1. breithauptite (NiSb) in P63/mmc, (11-23) surface, no spin: DFT-r2SCAN surface energy 1.00 J/m2